At the r2SCAN+rVV10 level, an orthorhombic (Pca2_1) Hf0.5Zr0.5O2(111) ferroelectric capacitor with Ru(0001) electrodes at zero bias (6 cation planes thick, ordered alloy, hcp Ru strained to fit the film, abrupt single-domain model, polarization counted from cubic fluorite, with 1/2 O removed and 1/2 F added for each outermost cation at its top interface, polarized toward the top interface) (remark: not checked against measurements) shows a ratio of the out-of-plane polarization in the middle of the film to that of the bulk of 104 %.